Q: What does r2SCAN give for the (11-20) surface of Ru2CoAg (P3m1, no. 156) (film thickness 6.7 Å) (remark: doubtful)?
A: The specific surface energy is 2.2 J m-2.

Q: What does HISS give for a 2D sheet of NpO2F2 (R-3m, no. 166) (layer count 1)?
A: The electron affinity (EA) is 5.6 eV.

Q: What does PBEsol give for ordered Co3Si0.5Ge1.5 (Cm, no. 8)?
A: The density of electronic states g(E) within roughly 0.4 eV on either side of the Fermi level is 0.628 states/eV per atom and the mixing energy relative to Co3Si2 and Co3Ge2 in the P-3m1 structure is 7.425 meV per atom.

Task: estimate the LDA result for a neutral vacancy on the Al sublattice (site 2 of 4) in GaAl2N2P (P1, no. 1) (24-atom supercell).
Answer: calculated gap between the highest occupied and lowest unoccupied levels 0.000 eV

Q: What does OFR2 give for ordered Ba0.75Sr0.25Au (Im-3m, no. 229)?
A: The density of electronic states g(E) within roughly 0.4 eV on either side of the Fermi level is 0.747 states/eV per atom.

Q: What does PBEsol give for the (010) surface of NbW3Mo6 (P21/m) (8.9 Å film)?
A: The specific surface energy is 3.2 J m-2.

Task: estimate the HISS result for Pd-site Au (site 2 of 4) in Sr4Pd5Zn3 (P-6m2, no. 187) (1/15 substitution).
Answer: density of electronic states g(E) within roughly 0.4 eV on either side of the Fermi level 0.333 states/eV per atom

Q: What does r2SCAN give for Y5Pt4 (C2/m)?
A: The volume per atom is 24 Å³/atom.